Computed values

Calculations on gaseous GaMe(tBu) (name: (tert-butyl)(methyl)gallium) with binary-encounter-Bethe (BEB) theory on G0W0 levels//ωB97X-D3(BJ) (remark: not checked against measurements) yield an electron-impact TICS at 8 eV of 0.203 Å², an electron-impact TICS at 10 eV of 0.725 Å², an electron-impact TICS at 12 eV of 1.38 Å², an electron-impact TICS at 15 eV of 3.34 Å², an electron-impact TICS at 20 eV of 7.70 Å² and an electron-impact TICS at 30 eV of 13.7 Å².

With binary-encounter-Bethe (BEB) theory on G0W0 levels//ωB97X-D3(BJ), we obtain for gaseous Ru(allyl)(CO)3 (name: (allyl)tricarbonylruthenium) (remark: not checked against measurements) an electron-impact TICS at 8 eV of 0.0693 Å², an electron-impact TICS at 10 eV of 0.574 Å², an electron-impact TICS at 12 eV of 1.70 Å², an electron-impact TICS at 15 eV of 3.58 Å², an electron-impact TICS at 20 eV of 8.12 Å² and an electron-impact TICS at 30 eV of 15.3 Å².

With binary-encounter-Bethe (BEB) theory on G0W0 levels//ωB97X-D3(BJ), we obtain for gaseous Mo(iPrCp)2H (name: hydridobis(isopropylcyclopentadienyl)molybdenum) (remark: not checked against measurements) an electron-impact TICS at 8 eV of 0.899 Å², an electron-impact TICS at 10 eV of 2.63 Å², an electron-impact TICS at 12 eV of 5.13 Å², an electron-impact TICS at 15 eV of 11.0 Å², an electron-impact TICS at 20 eV of 22.0 Å² and an electron-impact TICS at 30 eV of 37.1 Å².

With binary-encounter-Bethe (BEB) theory on G0W0 levels//ωB97X-D3(BJ), we obtain for gaseous Sb(OMe)2 (name: dimethoxoantimony) (remark: not checked against measurements) an electron-impact TICS at 8 eV of 0.0317 Å², an electron-impact TICS at 10 eV of 0.345 Å², an electron-impact TICS at 12 eV of 1.02 Å², an electron-impact TICS at 15 eV of 2.45 Å², an electron-impact TICS at 20 eV of 5.50 Å² and an electron-impact TICS at 30 eV of 9.86 Å².

With binary-encounter-Bethe (BEB) theory on G0W0 levels//ωB97X-D3(BJ), we obtain for gaseous Ti(OH)3 (name: trihydroxotitanium) (remark: not checked against measurements) an electron-impact TICS at 8 eV of 0.0183 Å², an electron-impact TICS at 10 eV of 0.139 Å², an electron-impact TICS at 12 eV of 0.308 Å², an electron-impact TICS at 15 eV of 1.52 Å², an electron-impact TICS at 20 eV of 3.56 Å² and an electron-impact TICS at 30 eV of 6.46 Å².

With binary-encounter-Bethe (BEB) theory on G0W0 levels//ωB97X-D3(BJ), we obtain for gaseous HfI(NMe2) (name: (dimethylamido)iodohafnium) (remark: not checked against measurements) an electron-impact TICS at 8 eV of 0.695 Å², an electron-impact TICS at 10 eV of 1.82 Å², an electron-impact TICS at 12 eV of 3.89 Å², an electron-impact TICS at 15 eV of 6.92 Å², an electron-impact TICS at 20 eV of 11.3 Å² and an electron-impact TICS at 30 eV of 16.7 Å².

With binary-encounter-Bethe (BEB) theory on G0W0 levels//ωB97X-D3(BJ), we obtain for gaseous ZrO(OH) (name: hydroxooxozirconium) (remark: not checked against measurements) an electron-impact TICS at 8 eV of 0.301 Å², an electron-impact TICS at 10 eV of 0.774 Å², an electron-impact TICS at 12 eV of 1.32 Å², an electron-impact TICS at 15 eV of 2.67 Å², an electron-impact TICS at 20 eV of 4.55 Å² and an electron-impact TICS at 30 eV of 6.81 Å².

With binary-encounter-Bethe (BEB) theory on G0W0 levels//ωB97X-D3(BJ), we obtain for gaseous HfCpH (name: (cyclopentadienyl)hydridohafnium) (remark: not checked against measurements; a ground state's spin is unsure; spin-contaminated; a structure keeps a stray imaginary mode) an electron-impact TICS at 8 eV of 0.819 Å², an electron-impact TICS at 10 eV of 1.89 Å², an electron-impact TICS at 12 eV of 3.61 Å², an electron-impact TICS at 15 eV of 6.05 Å², an electron-impact TICS at 20 eV of 9.93 Å² and an electron-impact TICS at 30 eV of 14.9 Å².